Computed values

Q: What does PET-OMAD-S (machine-learned potential) give for a neutral Ta vacancy (V_Ta) in PdTa₂Te₆ (space group C2/m, #12) (pure-element reservoirs, 27-atom supercell) (remark: doubtful: it includes the strain energy of another functional's geometry)?
A: The formation enthalpy is 3.01 eV.

Q: What does DFT-HSE06 give for Ti₃InN (space group Cmmm, #65)?
A: The density of states N(E) averaged over approximately EF ± 0.4 eV is 0.472 states/eV per atom.

Task: estimate the DFT-PBEsol result for the (11-20) GdZnPO surface (space group R-3m, #166) (5.8 Å thick layer).
Answer: mean nearest-neighbour (NN) spacing 2.270 Å, extent of the slab's atomic coordinates along the surface normal 4.271 Å and smallest interatomic separation 2.165 Å

Q: What does DFT-r2SCAN give for a (10-10) film of Mg6MnGa2 (about 14 Å thick (on the ordered crystal's own axes)) (remark: not the ground state)?
A: The calculated energy band gap is 0.00 eV.

Q: What does DFT-PBEsol give for a Li-on-Zn substitution (Li_Zn) in BaMgZn₂Ga₂ (space group P-3m1, #164) (1 out of 18)?
A: The density of states N(E) averaged over approximately EF ± 0.4 eV is 0.446 states/eV per atom.

Task: estimate the SOGGA result for a Sn-on-Tl substitution (Sn_Tl) in YPdTl (space group P31m, #157) (1 out of 9) (remark: doubtful: it includes the strain energy of another functional's geometry).
Answer: substitutional energy -1.02 eV

Task: estimate the DFT (LDA) result for a neutral F interstitial (Fᵢ) in RbNaPtF₆ (space group P312, #149) (pure-element reservoirs, 27-atom supercell) (remark: doubtful: it includes the strain energy of another functional's geometry).
Answer: formation enthalpy -0.32 eV

Q: What does DFT-PBEsol give for the (11-20) Ba₄PdCuZn₂ surface (space group P-6m2, #187) (6.7 Å thick layer) (remark: doubtful)?
A: The density of states N(E) averaged over approximately EF ± 0.2 eV is 0.962 states/eV per atom.

Q: What does PBEsol+DMFT give for a neutral Pd vacancy (Vac_Pd) (site 1 of 5) in VPd₁₄Ga (space group P4/mmm, #123) (supercell size: 32 atoms)?
A: The largest screened d-shell local moment in the paramagnetic phase is 0.851 Bohr magnetons and the largest instantaneous d-shell moment m_inst is 2.084 Bohr magnetons.

Q: What does DFT-r2SCAN give for the neutral Cu interstitial (Cuᵢ) in InGa₄AsSb₄ (space group Cm, #8) (pure-element reservoirs, 30-atom supercell) (remark: doubtful)?
A: The formation enthalpy is 1.55 eV.

Q: What does DFT-HSE06 give for a Nb-on-Mg substitution (Nb_Mg) in magnesium metasilicate post-perovskite (1 out of 12)?
A: The calculated largest energy gap near the Fermi level is 4.373 eV, the calculated highest occupied to lowest unoccupied eigenvalue gap is 2.240 eV, the cell spin magnetic moment is 1 Bohr magnetons and the maximum site-projected spin moment is 0.595 Bohr magnetons.
As measured, undoped MgSiO3 (enstatite, Pbca) has a band gap of 8.8 eV (300 K, normal-incidence specular reflectance).

Q: What does DFT-PBEsol give for a vanadium-on-Al substitution in RuAl₂ (space group I4/mmm, #139) (1 out of 18) (remark: doubtful: the moment doesn't fit the electron count, so bands are partly filled on this k-mesh)?
A: The cell spin magnetic moment is 2.296 Bohr magnetons and the maximum site-projected spin moment is 1.341 Bohr magnetons.

Q: What does DFT-HSE06 give for CaMnF₆ (space group Fm-3m, #225)?
A: The heat of formation is -3.08 eV per atom.

Q: What does r2SCAN+D3(BJ) give for mercurous sulfate (space group P2/c, #13)?
A: The CBM effective mass is 0.38 m₀.

Task: estimate the DFT-PBEsol result for a (001) film of LaRuSn (about 10 Å thick (on the ordered crystal's own axes), with Ce for the outermost La).
Answer: mean nearest-neighbour (NN) spacing 2.441 Å, distance between the outermost atomic planes 7.963 Å and minimum distance d_min from a substitution site to any atom in the rest of the slab 2.212 Å

Task: estimate the HSE06+D3(BJ) result for a neutral Cl vacancy (V_Cl) in Li₂TeCl₆ (space group P-31m, #162) (pure-element reservoirs, 27-atom supercell) (remark: doubtful: it includes the strain energy of another functional's geometry).
Answer: formation enthalpy 2.05 eV